Crystal, Space group, Case, lab value, Theory, Result
Sn3Si5GeC3, Cm, -, -, r2SCAN, largest normal-mode wavenumber at the simulation cell's Brillouin-zone center 715.9 cm^-1; energy relative to the composition-weighted average of SnGe2C and SnSi2C in their R3m forms 18.78 meV/atom
Rb2TeBr3Cl3, Cm, -, -, SevenNet-l3i5 (machine-learned potential), largest normal-mode wavenumber at the simulation cell's Brillouin-zone center 244.2 cm^-1; energy relative to the composition-weighted average of Rb2TeBr6 and Rb2TeCl6 in their I4/m forms 1.144 meV/atom
MgZn2Cl6, C2/m, -, -, rVV10, largest normal-mode wavenumber at the simulation cell's Brillouin-zone center 317.9 cm^-1
MnTe, Cmc2_1, +0.8% uniaxial strain along [100], "unstrained MnTe (NiAs type, P63/mmc): ordered moment = 5 μB (for Mn)", r2SCAN, largest normal-mode wavenumber at the simulation cell's Brillouin-zone center 196.6 cm^-1; largest on-site spin moment 4.353 μ_B; E(ε) − E(0) 0.240 meV/atom; uniaxial stress (tension positive) 0.291 GPa
Ba4Cu3Au, P-6m2, -, -, PET-OMAD-S (machine-learned potential), largest normal-mode wavenumber at the simulation cell's Brillouin-zone center 161.9 cm^-1; energy relative to the composition-weighted average of BaCu and BaAu in their P63/mmc forms -12.88 meV/atom
Cs2Cu2Cl2IBr, Amm2, -, -, r2SCAN, largest normal-mode wavenumber at the simulation cell's Brillouin-zone center 241.9 cm^-1; energy relative to the composition-weighted average of CsCuClBr and CsCuClI in their Cmcm forms 5.233 meV/atom
NbTaRu4, Amm2, -, -, SevenNet-l3i5 (machine-learned potential), largest normal-mode wavenumber at the simulation cell's Brillouin-zone center 209.6 cm^-1
KSePS, Cc, on the lattice of KSeAsS, -, PBEsol, largest normal-mode wavenumber at the simulation cell's Brillouin-zone center 539.3 cm^-1
LaSeF, Cmcm, -, -, PBEsol, largest normal-mode wavenumber at the simulation cell's Brillouin-zone center 381.4 cm^-1
La2SeSAt2, Cm, -, -, PET-MAD-S 1.6+D3(BJ) (machine-learned potential), largest normal-mode wavenumber at the simulation cell's Brillouin-zone center 250.7 cm^-1; energy relative to the composition-weighted average of LaSAt and LaSeAt in their R-3m forms 9.258 meV/atom
Rb3Au2I, Immm, -, -, r2SCAN, largest normal-mode wavenumber at the simulation cell's Brillouin-zone center 99.05 cm^-1
Hg2WO4, C2/c, -, -, MACE-MPA-0+D3(BJ) (machine-learned potential), largest normal-mode wavenumber at the simulation cell's Brillouin-zone center 836.5 cm^-1